## uncovered (111) face of copper, surface Cu atom (bonded to 9 Cu, and to C of the adsorbate; 0.1 Å above the adsorbate-free surface's top heavy atom; one of 3 alike) beside the adsorbed product of the step CoCp(CO)2 → Co(C5H5)(CO)* + CO*, adsorbate coverage of 1.14 per nm²
r²SCAN+rVV10 results
remark: not fully relaxed in its magnetic state; the product may have lower forms
shortest Cu–Cu bond: 2.50 Å
upper end of the Cu–Cu bond-length range: 2.59 Å
interatomic distance of the Cu-C bond (substrate to adsorbate): 2.01 Å